1. unsupported (-101) nanosheet comprising 8 cationic layers of m-Hf0.5Zr0.5O2 (P21/c), layered Hf/Zr ordering, 1 adsorbed NH3 per face, 35 Å² surface cell: r²SCAN+rVV10 (remark: not checked against measurements) d_1,2 (cation layers numbered from the surface, mean of both surfaces) 1.848 angstrom, d_2,3 (cation layers numbered from the surface, mean of both surfaces) 1.984 angstrom, d_3,4 (cation layers numbered from the surface, mean of both surfaces) 1.992 angstrom, d_4,5 (cation layers numbered from the surface, mean of both surfaces) 1.953 angstrom
2. unsupported (011) nanosheet comprising 8 cationic layers of m-HfO2 (P21/c), H2O uptake: 5 per 37 Å² per face: r²SCAN+rVV10 (remark: not checked against measurements) d_1,2 (cation layers numbered from the surface, mean of both surfaces) 1.581 angstrom, d_2,3 (cation layers numbered from the surface, mean of both surfaces) 2.114 angstrom, d_3,4 (cation layers numbered from the surface, mean of both surfaces) 1.557 angstrom, d_4,5 (cation layers numbered from the surface, mean of both surfaces) 2.130 angstrom
3. free-standing ZrO2 slab (parent phase: polar orthorhombic Pca21, orientation: (001), cation layers: 2), polar axis along c, 1×2 cell, 1 O²⁻ moved from the negative to the positive face per 53 Å² cell, face polarity as cut: r²SCAN+rVV10 (remark: not checked against measurements; the film left that phase as it relaxed, and what it became depends on the search) cation layer 1–2 spacing (numbering from the +P face) 2.545 angstrom